Calculated properties

Calculations on C18H8CuF4N2O4 [P-1] with r2SCAN+rVV10 yield an electron occupation of the 2p subshell per carbon atom of 2.5, a VBM-referenced center of mass of the occupied C 2p partial DOS of -5.67 eV, an electron occupation of the 2p subshell per oxygen atom of 4.7, a VBM-referenced center of mass of the occupied O 2p partial DOS of -3.57 eV, an electron occupation of the 2p subshell per fluorine atom of 5.2 and a VBM-referenced center of mass of the occupied F 2p partial DOS of -6.74 eV.